Calculated properties

compound  space group  case  method  remark  result
reaction N2H4* → 2 NH2* on Ru(0001) precovered with 1.3 hfac per nm²  -  1.59 nm² cell, hfac: hexafluoroacetylacetonate  rev-vdW-DF2  this method missed its lab check on clean surfaces' barriers; the clean surface's cell may differ in width  energy of the transition state less that on the clean surface, both relative to the gas -0.45 eV
individual Ta atom on a free-standing 1H-MoSe₂ membrane with a defect cut from its upper face by removing one Mo and three Se atoms bonded to it  -  adsorbed from below  r2SCAN+rVV10  this method missed its lab check  height above the sheet's mid-plane -0.03 Å
clean Rh(111)  -  C atom (bonded to H, 2 C and Hf, and to Rh of the surface) of intact adsorbed HfCp(NMe2)3, θ = 1.01 nm⁻²  r2SCAN ΔSCF on r2SCAN+rVV10 geometries  not checked against measurements; partly dissociated, with a bond stretched by over 18%  core-level C 1s binding-energy shift (relative to C bonded to H, 2 C and Hf in gaseous HfCp(NMe2)3, after adding the adsorbate-free surface's work function) -0.27 eV; initial-state part of the C 1s shift (relative to C bonded to H, 2 C and Hf in gaseous HfCp(NMe2)3, after adding the adsorbate-free surface's work function) 2.29 eV; final-state (screening) part of the C 1s shift (relative to C bonded to H, 2 C and Hf in gaseous HfCp(NMe2)3, after adding the adsorbate-free surface's work function) -2.56 eV
B substituting for Si at the Σ3 (112)[1-10] symmetric tilt grain boundary in diamond-cubic Si  -  charge -1, one solute atom per 1.45 nm²  PBEsol  not checked against measurements; no finite-size charge correction; its zero is rough, as the thin grains aren't like the bulk  segregation energy from a substitutional site in bulk Si (negative if bound) (most stable site) -0.22 eV
pre-reactive complex for the silylation reaction ReCl₅ + SiH₄ → Re(SiH₃)Cl₄ + HCl in the gas phase  -  on the triplet surface  PBE0-D3(BJ)//ωB97X-D3(BJ) (ωB97X-V for some structures)  not checked against measurements; strong spin-orbit coupling is left out  enthalpy at 298 K relative to the separated reactants -4.8 kJ/mol
amorphous In-Zn-O with In:Zn = 5:1  -  O atom (neighbours Zn at 2.06 Å (which has 4 O), In at 2.17 Å (5 O), In at 2.22 Å (6 O), In at 2.33 Å (5 O); 2.49 Å from the defect) at an O vacancy (charge 0; the missing O was bonded to 3 In and 1 Zn; nearest metals In at 2.1 Å, Zn at 2.1 Å, In at 2.1 Å, In at 2.4 Å and In at 3.8 Å)  HSE06 on r2SCAN geometries  such values missed their lab check; a learned potential made the glass; it may ionize in a larger cell  quadrupole coupling C_Q of ¹⁷O 4.36 MHz; field-gradient asymmetry η 0.19
clean monoclinic HfO₂(1̄11) surface  -  surface O atom (bonded to 2 Hf, and to Zr of the adsorbate; 0.1 Å above the adsorbate-free surface's top heavy atom) beside the adsorbed product of the step ZrCl4 → ZrCl3* + Cl*, θ = 0.76 nm⁻²  r2SCAN+rVV10  the product may have lower forms  shortest bond length O-Hf 2.18 Å; longest bond length O-Hf 2.23 Å; bond length O-Zr (to the adsorbate) 1.95 Å
F-43m phase of AlAs with Si-for-As substitution at 6.25% of the As positions (doping level 1.4×10²¹ cm⁻³)  -  periodic charge-neutral doping, pristine r2SCAN lattice constants, SOC not included  r2SCAN  not checked against measurements  dopant scattering potential for holes (rms matrix element times cell volume, between states 0.78 Å⁻¹ apart and 0.18 eV from the band edge) 120 eV Å³
a shorted capacitor of polar (Pca21) Hf0.5Zr0.5O2 (001) between Mo(110) electrodes  -  8 cation planes thick, ordered alloy, bcc Mo strained to fit the film, abrupt single-domain model, polarization counted from cubic fluorite, with Ti in place of all the outermost cations at its top interface, polarized toward the top interface  TASK on r2SCAN+rVV10 geometries  not checked against measurements  out-of-plane electric field in the film (negative if it opposes the polarization) 3.5 MV/cm
InGaZnO₄ in the amorphous state  -  H atom (neighbours Zn at 1.78 Å (which has 3 O), In at 1.92 Å (5 O); nearest O at 2.59 and 2.71 Å) at an O vacancy holding one H (charge 0; as H on metal; the missing O was bonded to 1 In, 1 Ga and 2 Zn; nearest metals Ga at 2.0 Å, Zn at 2.2 Å, In at 2.3 Å, Zn at 2.4 Å and In at 3.5 Å)  LAK on r2SCAN geometries  a learned potential made the glass; it may ionize in a larger cell; this form is never the stable one in HSE06  net s spin on the atom (in its PAW sphere) 0.017 electrons
S_O defect near the amorphous HfO₂/1L MoS₂ interface  -  site in the amorphous HfO₂ film, 0.9 Å off interface 2, CN = 3 (Hf)  HSE06+D3(BJ)  one site in one model; a nearby site is lower; a lower state of another sort isn't counted; includes a wider rearrangement of the stack; this method missed its lab check  effective correlation energy U (charge +1) -1.18 eV
gas-phase conversion of SiHCl₂OCH₃ to SiHCl(OCH₃)₂ via protonolysis by CH₃OH with release of HCl  -  -  PBE0-D3(BJ)//ωB97X-D3(BJ)  the same calculation in ωB97M-V missed its lab check on activation energies; part of the path wasn't followed, so the barrier may be higher  activation enthalpy at 298 K (from separated reactants, singlet path) 43.5 kJ/mol
the second transition state in the aqueous cleavage of the Si-Si bond of Si(OH)-Si at a corner of a ten-atom cage cut from silicon and capped with H, as on a (111) face (a cluster model of silicon) by OH⁻ with N(CH3)4⁺  -  3 further explicit waters, etchant at 1 mol/L, its parts already together, direct path with no adduct; at this point: H transfer  ωB97M-V/SMD//B3LYP-D4  -  intrinsic atomic orbital charge on the central Si 1.13 e; intrinsic atomic orbital charge on the leaving Si -0.09 e
amorphous SiO₂ with an areal OH density of 4.1 groups/nm²  -  reaction O-H* + O-GeF3* → (O)2GeF2* + HF (later ligand exchange; following O-H* + GeF4 → O-GeF3* + HF; the grafted Ge is bonded to one O and one OH of the surface), A = 1.45 nm² per surface cell  transition-state theory on rev-vdW-DF2//r2SCAN+rVV10  r2SCAN+rVV10 missed its lab check on barriers; one patch of a glass that a learned potential made  log10 of the rate constant of crossing the barrier in s⁻¹ (100 °C) 2.1; log10 of the rate constant of crossing the barrier in s⁻¹ (200 °C) 4.3; log10 of the rate constant of crossing the barrier in s⁻¹ (300 °C) 5.7; log10 of the rate constant of crossing the barrier in s⁻¹ (400 °C) 6.7
clean Pt(111)  -  ordered monolayer of the amine C6H7N (R-NH2 → RNH2*, R = phenyl), Γ = 4.28 molecules nm⁻², 2/cell  rev-vdW-DF2  not every molecule is bonded to the surface  mean number of bonds to the surface 0.5 per molecule; bond length from the molecule's N to the surface's Pt 2.16 Å
β-Si₃N₄ (0001) facet functionalized with OH at 6.0/nm² and NH at 6.0/nm²  -  Cl atom (bonded to Si; accepting 2 H bonds from O) of intact adsorbed Si2Cl6, θ = 0.67 nm⁻²  r2SCAN ΔSCF on r2SCAN+rVV10 geometries  its lab check passed, but had no case like this; the surface is metastable, as it has a lower form; partly dissociated, with a bond stretched by over 18%; a bond of the surface opens  core-level Cl 2p3/2 binding energy (from the vacuum level of the adsorbate-free surface, calibrated to one measured line) 203.77 eV
amorphous ZrSiO4  -  reaction Zr-O + NH3 → Zr-NH2 + H-O of one molecule with one Zr-O bond, at one 2.24 Å bond picked as typical, with the attacked Zr bonded to 6 O, and the leaving O to 1 Si and 2 Zr at angles of 106° and 129° to the bond, with the molecule beside it, before it reacts  r2SCAN+rVV10  a learned potential made the glass; other bonds change too  Bader charge of the attacked Zr 2.65 e; Bader charge of the leaving O -1.52 e; Bader charge of the molecule's N -1.23 e; Bader charge of the transferred H 0.44 e
anatase-type TiO₂–SnO₂ superlattice with (001) stacking  -  5/1 cation-plane stacking, zero stress, I4̄m2 symmetry  r2SCAN+rVV10  not checked against measurements  mean bond length of Ti 1.952 Å; shortest bond of Ti 1.938 Å; effective coordination number of Ti 6; largest displacement of Ti from its ideal site 0.15 Å; mean bond length of Sn 2.022 Å; shortest bond of Sn 1.986 Å
TiSi₂ (titanium silicide)  #70  randomly distributed substitutional Ru on Ti sites, mean over directions with stationary atoms, defect-to-lattice-site ratio 6.2:100, or 19% of the titanium positions  PBEsol + Kubo-Greenwood  -  residual resistivity 194 μΩ cm; residual resistivity per defect concentration 31 μΩ cm per % of sites
a-In–Ga–Zn–O with cation ratio In:Ga:Zn = 2:3:1  -  O atom (bonded to 2 In, 1 Ga and 1 Zn; 2.45 Å from the defect) at an O vacancy with one H 2.6 Å away (charge -1; as H on metal; the missing O was bonded to 3 In; the metals nearest to the vacant site are In at 1.5 Å, In at 2.0 Å, In at 2.3 Å, Ga at 3.1 Å and Zn at 3.2 Å)  LAK on r2SCAN geometries  such values missed their lab check; a learned potential made the glass; metals trap two of the electrons, and in HSE06 such forms are almost never as stable as charge +1  quadrupole coupling C_Q of ¹⁷O 3.83 MHz
cleavage of the Zn–O bond of the Zn(OH)(H₂O)₂–OSn(OH)₃ cluster by HF in aqueous solution (model of In, Ga, Zn or Sn oxide, e.g. IGZO or ITO)  -  3 extra explicit H2O, [etchant] = 1 M, incoming ligand coordinates to the metal first  ωB97M-V/SMD//B3LYP-D4  this method missed its lab check; the metal has fewer neighbors than in many solids, so may react far more easily than its film; the metal may hold too few waters; ωB97M-V's barriers on metals are below measured ones; forms with a further bridge, which can be much lower, were left out  Gibbs energy barrier at 25 °C (largest rise from the reactants or any minimum reached first) 41.9 kJ/mol; log10 of the Eyring rate per bond in s⁻¹ (25 °C, 1 mol/L of etchant) 5.4
neutral Zn–Te bond hydrolysis in Zn(OH)(H₂O)₂–TeH (ZnTe cluster model) in water  -  hydrolysis in pure H₂O, 3 explicit waters in addition to the reactants  r2SCAN-D4/SMD//B3LYP-D4  this method missed its lab check; includes the metal's uptake of water; the metal may hold too few waters  Gibbs energy of the reactant complex relative to the separated reactants (25 °C) -16.9 kJ/mol; Gibbs energy of the product complex relative to the separated reactants (25 °C) 23.7 kJ/mol
reaction Ir(hfac)(CO)2* + O* → Ir(CO)2* + CF3C(O)2CHC(CF3)O* on Ir(211) precovered with 5.5 O per nm²  -  1.82 nm² cell, hfac: hexafluoroacetylacetonate  optB88-vdW//rev-vdW-DF2  the same calculation in rev-vdW-DF2 missed its lab check on clean surfaces' barriers; the layer rearranges into a higher form than its reference, and a lower one may exist; the barrier may be too high, as the path starts above the reactants' lowest state; the search may have missed a lower arrangement of the layer; the barrier may be too low, as DFT didn't follow the whole path; DFT didn't follow the whole path  activation barrier from the separately adsorbed reactants 1.17 eV
bilayer of HfSSe (S-Hf-Se from the bottom) on GaSe in AbbA AbC stacking  -  stacking listed bottom to top, anions in uppercase, layers strained to a common in-plane lattice constant  r2SCAN+rVV10  not checked against measurements  energy relative to AbbA BcA stacking 69.17 meV per unit cell; interlayer spacing between the facing atomic planes 3.761 Å; electrostatic potential step (vacuum above minus below) -155.7 mV